Formula  System  Theory  Remark  Result
aqueous oxidation of the Si-As bond of Si(OH)3-AsH2 (a cluster model of arsenic-doped silicon) by H2O2  3 further explicit waters, etchant at 1 mol/L, multistep oxidation  ωB97M-V/SMD//B3LYP-D4  this method missed its lab check  Gibbs energy barrier at 25 °C (largest rise from the reactants or any minimum reached first) 96.6 kJ/mol; log10 of the Eyring rate per bond in s⁻¹ (25 °C, 1 mol/L of etchant) -4.1; log10 of the second-order Eyring rate constant per bond in L mol⁻¹ s⁻¹ (25 °C, dilute limit) -4.1
aqueous oxidation of the Si-As bond of SiH2(OH)-AsH2 (a cluster model of arsenic-doped silicon) by peracetic acid  3 further explicit waters, etchant at 1 mol/L, multistep oxidation  ωB97M-V/C-PCM//B3LYP-D4  this method missed its lab check; B3LYP-D4 and ωB97M-V disagree, so the saddle may be misplaced  Gibbs energy barrier at 25 °C (largest rise from the reactants or any minimum reached first) 98.3 kJ/mol; log10 of the Eyring rate per bond in s⁻¹ (25 °C, 1 mol/L of etchant) -4.4